{"compound": "amorphous Al₂O₃ with 7.2 F atoms/nm²", "system": "surface Al atom (bonded to 2 F and 3 O, and to Cl of the adsorbate; 3.3 Å below the adsorbate-free surface's top heavy atom) beside intact adsorbed TiCl4, areal coverage of 0.90 per square nanometer", "method": "HSE06 ΔSCF on r²SCAN+rVV10 geometries", "remark": "its lab check passed, but had no case like this; one small patch, and a learned potential made the glass; the surface is metastable, as it has a lower form; partly dissociated, with a bond stretched by over 18%; its calibration, in a metal, may not carry over; a bond of the surface opens", "Al 2p3/2 BE (vs. E_vac of the adsorbate-free surface, one-point calibration to experiment) [eV]": 81.67}